{"compound": "Zn21NiIn2Te24", "space_group": "Pm", "system": "(010) surface", "method": "r²SCAN", "remark": "on the second side of (010), next to Ni and Zn, at a higher saddle than the lowest, with the bond at 1.27 Å", "transition-state energy for splitting H2 in r2SCAN [eV]": 0.85}
{"compound": "C54 titanium disilicide(111) surface", "method": "r²SCAN", "remark": "on (111), next to Ti", "transition-state energy for splitting H2 in r2SCAN [eV]": 0.07}